Crystal & Space group & Case & Theory & Remark & Result \\
\hline
α-quartz SiO2 & P3221 & Zr on Si's site next to a vacancy of Si, net spin 1 μB at charge -1 and 0 μB at charge -2 & DD-r²SCAN & the same atoms are lower as another defect; it has rearranged away from the named sites & configuration coordinate displacement ΔQ for the -1/-2 transition 3.26 amu^½ Å; maximum atomic displacement between charge states -1 and -2 0.25 angstrom \\
β-Ga$_{2}$O$_{3}$ & - & $\mathrm{F_{O}}$–$\mathrm{V_{Ga}}$ complex, CN(Ga site) = 4 O at 1.84 Å on average, CN(O site) = 3 Ga at 1.91 Å on average, total moment 1 μ_B in the -1 charge state and 0 μ_B in the -2 charge state, using the metastable structure of the -2 charge state & r2SCAN meta-GGA & - & configuration coordinate displacement ΔQ for the -1/-2 transition 2.32 amu^½ Å; maximum atomic displacement between charge states -1 and -2 0.17 angstrom \\
alpha-Al$_{2}$O$_{3}$ & R-3c & $\mathrm{As_{Al}}$ defect, net spin moment: 1 μB for charge -3, 0 μB for charge -4, metastable defect configuration for charge -3 & DD-r²SCAN & one charge is never the lowest (negative U); an unsure charge correction & configuration coordinate displacement ΔQ for the -3/-4 transition 5.69 amu^½ Å; maximum atomic displacement between charge states -3 and -4 0.58 angstrom \\
anatase TiO2 & I41/amd & Ge on Ti's site, net spin 1 μB at charge +1 and 0 μB at charge 0 & r2SCAN meta-GGA & one charge would lose its carrier to a band & configuration coordinate displacement ΔQ for the +1/0 transition 1.83 amu^½ Å; maximum atomic displacement between charge states +1 and 0 0.15 angstrom \\